Calculated properties

Formula  Space group  Method  Remark  Highest phonon wavenumber at q = 0 (without LO–TO splitting) [cm⁻¹]
Hf4Pt3Co  Pm  SevenNet-0 (machine-learned potential)  without LO-TO splitting  182